Hg2STe (P3m1), -1% uniaxial strain along [0001] by DFT-PBEsol -> strain energy 0.626 meV/atom, uniaxial stress (+ tensile, − compressive) -0.595 GPa
nickel gold aluminum antimonide (Ni2AuAlSb2) (R3m), -3.6% biaxial strain in the (0001) plane, other dimensions held by MACE-MPA-0 (machine-learned potential) -> strain energy 36.18 meV/atom, mean in-plane stress σ_∥ (positive = tensile) -9.828 GPa
lanthanum iron aluminum oxide (La3FeAl2O9) (P-3m1), +5.4% shear strain between [1-100] and [11-20] by CHGNet 0.3.0 (machine-learned potential) -> strain energy 6.732 meV/atom, shear stress component 4.537 GPa
2H-WSe2, -4.5% biaxial strain in the (0001) plane, other dimensions held by r2SCAN+rVV10 -> strain energy 71.47 meV/atom, mean in-plane stress σ_∥ (positive = tensile) -13.50 GPa
Bi2Sb2Te3Se3, atomically thin sheet, -0.8% biaxial strain in its plane by DFT-PBE -> strain energy 1.061 meV/atom, mean in-plane 2D stress (positive = tensile) -0.587 N/m
ordered Sb2Se1.5Te1.5 (Pmn21), +1% biaxial strain in the (010) plane by PET-MAD-S 1.6+D3(BJ) (machine-learned potential) -> strain energy 0.882 meV/atom, mean in-plane stress σ_∥ (positive = tensile) 0.480 GPa
tungsten niobium sulfide (W3NbS8) (P-6m2), +3% biaxial strain in the (0001) plane by PBE+D3(BJ) -> strain energy 26.16 meV/atom, mean in-plane stress σ_∥ (positive = tensile) 7.724 GPa
WMo3Se8 (Pmm2), +2.25% uniaxial strain along [100], other dimensions held by rev-vdW-DF2 -> strain energy 5.229 meV/atom, uniaxial stress (+ tensile, − compressive) 3.684 GPa
Ag2ZnSnS4 (I-42m), +1.5% biaxial strain in the (110) plane, other dimensions held by PET-MAD-S 1.6 (machine-learned potential) -> strain energy 4.270 meV/atom, mean in-plane stress σ_∥ (positive = tensile) 1.928 GPa
vanadium rhenium sulfide (VReS4), atomically thin sheet, +4.5% uniaxial strain along a shortest lattice vector by MACE-MPA-0 (machine-learned potential) -> strain energy 23.55 meV/atom, 2D uniaxial stress σ (positive in tension) 2.730 N/m
ordered W0.5Mo0.5Si2 (C2/m), +3% uniaxial strain along [001] by PET-MAD-S 1.6 (machine-learned potential) -> strain energy 12.00 meV/atom, uniaxial stress (+ tensile, − compressive) 9.425 GPa
titanium vanadium oxide (TiVO4) (Pc), +0.75% biaxial strain in the (001) plane by PET-OMat-S (machine-learned potential) -> strain energy 1.029 meV/atom, mean in-plane stress σ_∥ (positive = tensile) 2.172 GPa
MoSeTe (P-6m2), -1.5% biaxial strain in the (0001) plane by r2SCAN+D3(BJ) -> strain energy 6.239 meV/atom, mean in-plane stress σ_∥ (positive = tensile) -2.996 GPa
lanthanum ruthenium silicide (LaRu3Si2) (P6/mmm), -2.4% biaxial strain in the (0001) plane by DFT-PBEsol -> strain energy 14.62 meV/atom, mean in-plane stress σ_∥ (positive = tensile) -5.475 GPa
Hf3Si3N8 (R3), +2.25% shear strain between [0001] and [1-100] by PET-OMAD-S (machine-learned potential) -> strain energy 1.418 meV/atom, shear stress component 1.659 GPa
matlockite-type YOCl, +3.38% shear strain between [001] and [100] by DFT (LDA) -> strain energy 2.017 meV/atom, shear stress component 1.205 GPa
barium tin titanium oxide (Ba3SnTi2O9) (P4/mmm), +1.6% uniaxial strain along [001], other dimensions held by PET-OMat-S (machine-learned potential) -> strain energy 2.754 meV/atom, uniaxial stress (+ tensile, − compressive) 3.930 GPa
CsCuO2 (Cmcm), +0.75% biaxial strain in the (001) plane by DFT-PBEsol -> strain energy 0.264 meV/atom, mean in-plane stress σ_∥ (positive = tensile) 0.466 GPa
β-Si3N4, +6.75% shear strain between [0001] and [11-20] by RPBE -> strain energy 15.07 meV/atom, shear stress component 6.596 GPa
kappa-Al2O3, +1% biaxial strain in the (001) plane by rigid-ion Morse (force field) -> strain energy 2.443 meV/atom, mean in-plane stress σ_∥ (positive = tensile) 4.450 GPa
GaAl3N4 (P-4m2), -3.6% biaxial strain in the (110) plane by PBEsol+D3(BJ) -> strain energy 25.98 meV/atom, mean in-plane stress σ_∥ (positive = tensile) -11.23 GPa
ordered Sc0.5In0.5N (R-3m), -1.5% uniaxial strain along [0001] by DFT-r2SCAN -> strain energy 2.893 meV/atom, uniaxial stress (+ tensile, − compressive) -5.116 GPa
alpha-Ge3N4, -0.8% biaxial strain in the (0001) plane by PET-OMAD-S (machine-learned potential) -> strain energy 1.705 meV/atom, mean in-plane stress σ_∥ (positive = tensile) -2.755 GPa
Ti2TaC2Si (P-6m2), +1.6% uniaxial strain along [11-20] by SevenNet-0 (machine-learned potential) -> strain energy 2.111 meV/atom, uniaxial stress (+ tensile, − compressive) 3.391 GPa